Calculated properties

crystal & space group & system & theory & remark & ionization potential (IP) [eV] \\
\hline
Pr(HF)(BF4)2F & P21/m & (001) surface, ending in half a plane of F over F, from the bulk band edges & HSE06 & 4f levels left out & 12.48 \\
AgBSe$_2$ (01$\bar{1}$) surface & No. 2 & Se termination above Ag, from the bulk band edges & r2SCAN+rVV10 & - & 5.15 \\
Rb$_2$MnCl$_4$ (110) surface & No. 139 & a half-occupied layer of Cl termination above Rb$_2$MnCl$_2$, from the bulk band edges & HSE06 & - & 7.33 \\
Cu4In3AlSe8 & P1 & (001) surface, ending in Cu over Se, from the bulk band edges & HSE06 & - & 5.68 \\